Compound & System & Theory & Remark & Result \\
\hline
the aqueous cleavage of the Si-O bond of Si(CH3)(OH)2-OSiH3 (a cluster model of a low-k organosilicate) by H3PO4 with H3O⁺ & 3 further explicit waters, etchant at 1 mol/L, its parts already together, associative path & PBE0-D3(BJ)/SMD//B3LYP-D4 & this method missed its lab check; the change with temperature is unreliable & log10 of the Eyring rate per bond in s⁻¹ (80 °C, 1 mol/L of preassociated etchant) 0.7; log10 of the Eyring rate per bond in s⁻¹ (160 °C, 1 mol/L of preassociated etchant) 0.9 \\
cleavage of the Ta–O bond by the oxygen atom of NH₂OH in a TaO(OH)₂-OTaO(OH)₂ cluster representing Ta₂O₅ in water & 3 additional explicit water molecules, 1 M etchant, pathway in which the metal first binds the incoming group & PBE0-D3(BJ)/SMD//B3LYP-D4 & this method missed its lab check; the change with temperature is unreliable; the metal has fewer neighbors than in many solids, so may react far more easily than its film; the metal may hold too few waters; ωB97M-V's barriers on metals are below measured ones; forms with a further bridge, which can be much lower, were left out & log10 of the Eyring rate per bond in s⁻¹ (80 °C, 1 mol/L of etchant) 6.1 \\
oxidation of the Ge–Ge bond in the germanium cluster model GeH₂(OH)–GeH₃ by HO₂⁻ in aqueous solution & one-step oxidation, [etchant] = 1 M, 3 extra explicit H2O & LC-ωPBE-D3(BJ)/SMD//B3LYP-D4 & this method missed its lab check; the change with temperature is unreliable; ωB97M-V's barriers for Ge and SiGe are far above those from measured etch rates & log10 of the Eyring rate per bond in s⁻¹ (80 °C, 1 mol/L of etchant) -5.1 \\
rupture of the Si–O bond of the HSQ model compound SiH(OH)₂–OSiH₃ by the combined action of HF and H₃O⁺ in aqueous media & 1 M pre-complexed etchant, +3 explicit H2O, associative route & LC-ωPBE-D3(BJ)/SMD//B3LYP-D4 & this method missed its lab check; the change with temperature is unreliable & log10 of the Eyring rate per bond in s⁻¹ (80 °C, 1 mol/L of preassociated etchant) 1.8 \\
etch reaction in which H₂SO₄ in water breaks the Zn-O bond of Zn(OH)(H₂O)₂-OZn(OH)(H₂O)₂ (a cluster mimicking IGZO, ITO or another oxide of In, Ga, Zn or Sn) & pathway with the new ligand coordinating to the metal first, 3 additional explicit waters, preformed etchant complex at 1 mol/L & LC-ωPBE-D3(BJ)/SMD//B3LYP-D4 & this method missed its lab check; the change with temperature is unreliable; the metal has fewer neighbors than in many solids, so may react far more easily than its film; the metal may hold too few waters; ωB97M-V's barriers on metals are below measured ones; forms with a further bridge, which can be much lower, were left out & log10 of the Eyring rate per bond in s⁻¹ (80 °C, 1 mol/L of preassociated etchant) 7.5; log10 of the Eyring rate per bond in s⁻¹ (160 °C, 1 mol/L of preassociated etchant) 8.4 \\
the aqueous oxidation of the Ge-Ge bond of GeH2(GeH3)-GeH3 (a cluster model of germanium) by H2O2 & 3 further explicit waters, etchant at 1 mol/L, one-step oxidation & PBE0-D3(BJ)/SMD//B3LYP-D4 & this method missed its lab check; the change with temperature is unreliable; B3LYP-D4 and ωB97M-V disagree, so the saddle may be misplaced; ωB97M-V's barriers for Ge and SiGe are far above those from measured etch rates & log10 of the Eyring rate per bond in s⁻¹ (80 °C, 1 mol/L of etchant) -11.0 \\
the aqueous cleavage of the Si-Si bond of Si(OSiH3)3-SiH3 (a cluster model of silicon under its native oxide) by F⁻ & 3 further explicit waters, etchant at 1 mol/L, associative path & r2SCAN-D4/SMD//B3LYP-D4 & this method missed its lab check; the change with temperature is unreliable & log10 of the Eyring rate per bond in s⁻¹ (80 °C, 1 mol/L of etchant) 1.5 \\
the aqueous cleavage of the Si-Cl bond of Si(OH)3-Cl by HF & 3 further explicit waters, etchant at 1 mol/L, direct path with no adduct & r2SCAN-D4/SMD//B3LYP-D4 & this method missed its lab check; the change with temperature is unreliable & log10 of the Eyring rate per bond in s⁻¹ (80 °C, 1 mol/L of etchant) 5.4 \\
the aqueous cleavage of the Si-O bond of Si(CH3)2(OH)-OH (a cluster model of a low-k organosilicate) by HF with H3O⁺ & 3 further explicit waters, etchant at 1 mol/L, its parts already together, direct path with no adduct & DLPNO-CCSD(T)/CBS//B3LYP-D4 plus ωB97M-V/SMD solvation & this method missed its lab check; the change with temperature is unreliable & log10 of the Eyring rate per bond in s⁻¹ (80 °C, 1 mol/L of preassociated etchant) 1.7 \\
H₃O⁺-assisted cleavage of the Al–O bond by HF in water for the AlF₂(H₂O)-OAl(OH)₂(H₂O) cluster model of Al₂O₃ & pathway with the new ligand coordinating to the metal first, 3 additional explicit waters, preformed etchant complex at 1 mol/L & ωB97M-V/C-PCM//B3LYP-D4 & this method missed its lab check; the change with temperature is unreliable; the metal has fewer neighbors than in many solids, so may react far more easily than its film; the metal may hold too few waters; ωB97M-V's barriers on metals are below measured ones; forms with a further bridge, which can be much lower, were left out & log10 of the Eyring rate per bond in s⁻¹ (80 °C, 1 mol/L of preassociated etchant) 5.6 \\
Si–O bond cleavage in Si(OH)₂F-OSi(OH)₃ (a cluster model of SiO₂) by NH₃ in aqueous solution & 1 M etchant, 3 more waters treated explicitly, associative channel & r2SCAN-D4/SMD//B3LYP-D4 & this method missed its lab check; the change with temperature is unreliable & log10 of the Eyring rate per bond in s⁻¹ (80 °C, 1 mol/L of etchant) -0.6 \\
aqueous cleavage of the Si-B bond of Si(OH)3-BH3⁻ (a cluster model of boron-doped silicon) by water & neat H₂O, direct path not via an adduct, 3 added explicit H₂O & ωB97M-V/C-PCM//B3LYP-D4 & this method missed its lab check; the change with temperature is unreliable & log10 of the Eyring rate per bond in s⁻¹ (80 °C, in pure water) -8.9; log10 of the Eyring rate per bond in s⁻¹ (160 °C, in pure water) -6.6 \\
the aqueous cleavage of the Sn-O bond of Sn(CH3)(OH)2-OSn(OH)2CH3 (a cluster model of a tin-oxo resist) by HF2⁻ with NH4⁺ & 3 further explicit waters, etchant at 1 mol/L, its parts already together, a path on which the metal first binds the new group & r2SCAN-D4/SMD//B3LYP-D4 & this method missed its lab check; the change with temperature is unreliable; the metal has fewer neighbors than in many solids, so may react far more easily than its film; the metal may hold too few waters; ωB97M-V's barriers on metals are below measured ones; forms with a further bridge, which can be much lower, were left out & log10 of the Eyring rate per bond in s⁻¹ (80 °C, 1 mol/L of preassociated etchant) 6.7 \\
aqueous cleavage of the Ge-Si bond of Ge(OSiH3)(SiH3)2-SiH3 (a cluster model of SiGe under its native oxide) by HF & microsolvated by 3 additional H2O, c(etchant) = 1 mol/L, direct path without an adduct & ωB97M-V/C-PCM//B3LYP-D4 & this method missed its lab check; the change with temperature is unreliable; ωB97M-V's barriers for Ge and SiGe are far above those from measured etch rates & log10 of the Eyring rate per bond in s⁻¹ (80 °C, 1 mol/L of etchant) -12.9 \\
H₂PO₄⁻-assisted reaction Si(OSiH₃)₂(OH)-OSiH₃ + H2O (aq, Si-O cleavage, SiO₂ cluster model) & 1 M etchant, 3 more waters treated explicitly, associative channel & LC-ωPBE-D3(BJ)/SMD//B3LYP-D4 & this method missed its lab check; the change with temperature is unreliable & log10 of the Eyring rate per bond in s⁻¹ (80 °C, 1 mol/L of etchant) 2.0; log10 of the Eyring rate per bond in s⁻¹ (160 °C, 1 mol/L of etchant) 2.0 \\
Sc–O bond cleavage in Sc(OH)₂(H₂O)-OSc(OH)₂(H₂O) (a cluster model of Sc₂O₃) by H₃PO₄ in aqueous solution & 3 additional explicit water molecules, 1 M etchant, pathway in which the metal first binds the incoming group & PBE0-D3(BJ)/SMD//B3LYP-D4 & this method missed its lab check; the change with temperature is unreliable; the metal has fewer neighbors than in many solids, so may react far more easily than its film; the metal may hold too few waters; ωB97M-V's barriers on metals are below measured ones; forms with a further bridge, which can be much lower, were left out & log10 of the Eyring rate per bond in s⁻¹ (80 °C, 1 mol/L of etchant) 5.6; log10 of the Eyring rate per bond in s⁻¹ (160 °C, 1 mol/L of etchant) 6.8 \\
the aqueous cleavage of the Si-C bond of SiF3-CH3 (a cluster model of a low-k organosilicate) by F⁻ & 3 further explicit waters, etchant at 1 mol/L, associative path & ωB97M-V/C-PCM//B3LYP-D4 & this method missed its lab check; the change with temperature is unreliable & log10 of the Eyring rate per bond in s⁻¹ (80 °C, 1 mol/L of etchant) -6.1 \\
SiH₂(SiH₃)-F + OH⁻ (Si-F cleavage in water, cluster model of halogen-etched Si) & 1 M etchant, 3 more waters treated explicitly, associative channel & LC-ωPBE-D3(BJ)/SMD//B3LYP-D4 & this method missed its lab check; the change with temperature is unreliable; rough, as its top isn't a saddle & log10 of the Eyring rate per bond in s⁻¹ (80 °C, 1 mol/L of etchant) 6.2 \\
aqueous cleavage of the Ga-O bond of Ga(OH)2(H2O)-OIn(OH)2(H2O) (a cluster model of an oxide of In, Ga, Zn or Sn, such as IGZO or ITO) by oxalic acid & 3 additional explicit water molecules, 1 M etchant, pathway in which the metal first binds the incoming group & PBE0-D3(BJ)/SMD//B3LYP-D4 & this method missed its lab check; the change with temperature is unreliable; the metal has fewer neighbors than in many solids, so may react far more easily than its film; the metal may hold too few waters; ωB97M-V's barriers on metals are below measured ones; forms with a further bridge, which can be much lower, were left out & log10 of the Eyring rate per bond in s⁻¹ (80 °C, 1 mol/L of etchant) 4.6 \\
the aqueous cleavage of the Si-Ge bond of Si(OSiH3)(GeH3)2-GeH3 (a cluster model of SiGe under its native oxide) by HF2⁻ & 3 further explicit waters, etchant at 1 mol/L, associative path & r2SCAN-D4/SMD//B3LYP-D4 & this method missed its lab check; the change with temperature is unreliable; rough, as its top isn't a saddle; ωB97M-V's barriers for Ge and SiGe are far above those from measured etch rates & log10 of the Eyring rate per bond in s⁻¹ (80 °C, 1 mol/L of etchant) 2.1 \\
Si–Si bond rupture in aqueous medium with HF as the etching species (silicon represented by the cluster Si(SiH₃)₂(OH)–SiH₃) & 1 further explicit water, etchant at 1 mol/L, associative path & DLPNO-CCSD(T)/CBS//B3LYP-D4 plus ωB97M-V/SMD solvation & this method missed its lab check; the change with temperature is unreliable; a lower path may exist & log10 of the Eyring rate per bond in s⁻¹ (80 °C, 1 mol/L of etchant) -10.7 \\
Si-Si bond-breaking attack of OH⁻(aq) on the SiH₂(OH)-SiH₂F cluster model of silicon & 1 M etchant, 3 more waters treated explicitly, associative channel & ωB97M-V/C-PCM//B3LYP-D4 & this method missed its lab check; the change with temperature is unreliable & log10 of the Eyring rate per bond in s⁻¹ (80 °C, 1 mol/L of etchant) 6.7 \\
SiGe cluster model Ge(SiH₃)₃-H undergoing Ge-H oxidation by aqueous HO₂⁻ & one-step oxidation, [etchant] = 1 M, 3 extra explicit H2O & ωB97M-V/C-PCM//B3LYP-D4 & this method missed its lab check; the change with temperature is unreliable; probably too high, as this functional overestimates saddles with a long O-O bond; ωB97M-V's barriers for Ge and SiGe are far above those from measured etch rates & log10 of the Eyring rate per bond in s⁻¹ (80 °C, 1 mol/L of etchant) -8.0 \\
aqueous cleavage of the As-O bond of As(OH)2-OAs(OH)2 (a cluster model of the native oxide of a III-V compound of As) by water & associative pathway in pure water, 3 extra explicit H2O & PBE0-D3(BJ)/SMD//B3LYP-D4 & this method missed its lab check; the change with temperature is unreliable & log10 of the Eyring rate per bond in s⁻¹ (80 °C, in pure water) 0.1; log10 of the Eyring rate per bond in s⁻¹ (160 °C, in pure water) 1.1 \\